Crystal  Case  Functional  Remark  Common logarithm of the reaction frequency per free site in s⁻¹ at 25 °C, gas supplied at 1 Torr  Common logarithm of the reaction frequency per free site in s⁻¹ at 250 °C, gas supplied at 1 Torr  Common logarithm of the reaction frequency per free site in s⁻¹ at 600 °C, gas supplied at 1 Torr
amorphous SiO2 surface with an F coverage of 4.1 nm⁻²  etch step (*O)2SiF2 + Cl(g) → (*O)SiClF2 + *O• (Cl• breaking the Si-O back bond, from the Si side), initial first coordination shell of one Si: F at 1.56, 1.58 Å and O at 1.60, 1.61 Å, in-plane cell area 1.45 nm²  transition-state theory on rev-vdW-DF2//r2SCAN+rVV10  r2SCAN+rVV10 missed its lab check on barriers; a lower path may exist; one patch of a glass that a learned potential made; one site of one small amorphous model; semilocal DFT tends to lower or remove radicals' barriers; the surface is metastable, as it has a lower form; without the halogen atom's spin-orbit coupling  -16.9  -7.8  -2.8